{"formula": "ordered Ge0.6875Si0.3125", "sg": "P3m1", "xc": "MGGAC", "calculated largest energy gap near the Fermi level [eV]": 0.832, "calculated E_LUMO − E_HOMO [eV]": 0.832}
{"formula": "Ti2TaNbN4", "sg": "I4/mmm", "case": "S substituting for N (next to 1 Nb, 1 Ta and 4 Ti), 1 in 20", "xc": "TM", "DOS near EF (about ±0.4 eV) [states/eV per atom]": 0.428}
{"formula": "Ba2UCoO6", "sg": "Fm-3m", "xc": "HSE06", "largest atomic spin magnetic moment [μ_B]": 2.680}
{"formula": "RbCoBiCl6 (11-20)", "sg": "P312", "case": "13.4 Å film", "xc": "HISS", "calculated Eg [eV]": 4.9}
{"formula": "Ru7Ir5", "sg": "P3m1", "case": "Ni at the Ru position (site 3 of 7), 14.3% Ni", "xc": "r2SCAN", "DOS near EF (about ±0.4 eV) [states/eV per atom]": 0.941}
{"formula": "Cu2Co2Al7", "sg": "C2/m", "xc": "r2SCAN", "DOS near EF (about ±0.4 eV) [states/eV per atom]": 0.330}
{"formula": "MgCu2SiSe3Te (010)", "sg": "Cm", "case": "16.3 Å film", "xc": "PBEsol+U", "valence band maximum below the vacuum level [eV]": 5.6}
{"formula": "Sn2Se3", "sg": "R-3m", "case": "sheet, 1 layer", "xc": "HSE06+D3(BJ)", "remark": "doubtful", "work function Φ [eV]": 5.1}